Computed values

Compound  Symmetry  Case  Functional  Remark  Result
In<sub>2</sub>AlP<sub>2</sub>As  P-3m1, No. 164  -  WC  -  density of states within about 0.2 eV of the Fermi level 0.437 states/eV per atom
Pd<sub>5</sub>Pt  P4/mmm, No. 123  -  PBEsol  -  density of states within about 0.2 eV of the Fermi level 2.106 states/eV per atom; shear modulus (Hill average) 56.37 GPa; Young's modulus (Hill average) 155.7 GPa; elastic constant C11 308.6 GPa; elastic constant C12 152.1 GPa; elastic constant C13 197.1 GPa
MoRuNiAl  F-43m, No. 216  at the lattice parameters of TiRuNiAl  r2SCAN+rVV10  -  density of states within about 0.2 eV of the Fermi level 0.934 states/eV per atom; mean Fermi velocity 2.307 10⁵ m/s; spin polarisation near the Fermi level -62.46 %; largest spin moment on one atom 0.631 μB
SrCuSn  P6<sub>3</sub>/mmc, No. 194  -  M06-SX  -  density of states within about 0.2 eV of the Fermi level 0.445 states/eV per atom
LaPdHgGa₂  I4̄m2, tetragonal  -  r2SCAN+SOC  -  density of states within about 0.2 eV of the Fermi level 0.569 states/eV per atom
Cd2SnSiAs4  I-42m  -  LDA  -  density of states within about 0.2 eV of the Fermi level 0.098 states/eV per atom
orthorhombic NiGe  Pnma  -  HSE06  -  density of states within about 0.2 eV of the Fermi level 0.196 states/eV per atom
gamma-TiAl  P4/mmm, No. 123  [001]–[110] shear strain: +3.6%  r2SCAN  -  density of states within about 0.2 eV of the Fermi level 0.809 states/eV per atom; mean Fermi velocity 4.039 10⁵ m/s; energy relative to the unstrained cell 8.139 meV/atom; shear stress 4.499 GPa
BaCu<sub>2</sub>BP  I4mm, No. 107  -  OFR2  -  density of states within about 0.2 eV of the Fermi level 0.430 states/eV per atom
HfTaCd  P4/nmm, No. 129  -  LDA  -  density of states within about 0.2 eV of the Fermi level 0.666 states/eV per atom
SrAl2  I41/amd  on the lattice of SrZn2  r2SCAN  -  density of states within about 0.2 eV of the Fermi level 0.635 states/eV per atom; Drude plasma energy (mean over directions) 4.009 eV; Drude plasma energy (in the basal plane) 4.136 eV; Drude plasma energy (along c) 3.743 eV; resistivity times mean free path, ρλ (mean over directions) 15.12 10⁻¹⁶ Ω m²; resistivity times mean free path, ρλ (in the basal plane) 14.05 10⁻¹⁶ Ω m²
NbTiCN  P-6m2, No. 187  -  LAK  -  density of states within about 0.2 eV of the Fermi level 0.443 states/eV per atom
CuAlSn<sub>2</sub>O<sub>6</sub>  R3, No. 146  -  PBEsol  doubtful: the average over energy may be far from the value at the Fermi level itself, and can even change the other way  density of states within about 0.2 eV of the Fermi level 0.695 states/eV per atom
CaAu<sub>5</sub>  F-43m, No. 216  at the lattice parameters of SrAu<sub>5</sub>  r2SCAN  doubtful  density of states within about 0.2 eV of the Fermi level 0.326 states/eV per atom
LaRu<sub>2</sub>Ga<sub>2</sub>  I4/mmm, No. 139  -  PBEsol  -  density of states within about 0.2 eV of the Fermi level 0.763 states/eV per atom; Drude plasma energy (mean over directions) 3.779 eV; Drude plasma energy (in the basal plane) 3.591 eV; Drude plasma energy (along c) 4.128 eV; resistivity times mean free path, ρλ (mean over directions) 13.87 10⁻¹⁶ Ω m²; resistivity times mean free path, ρλ (in the basal plane) 14.86 10⁻¹⁶ Ω m²
VMoSi3Ge  Cm  +1.5% biaxial strain in the (100) plane  PBEsol  -  density of states within about 0.2 eV of the Fermi level 0.367 states/eV per atom; energy relative to the unstrained cell 7.490 meV/atom; mean in-plane stress, positive in tension 5.890 GPa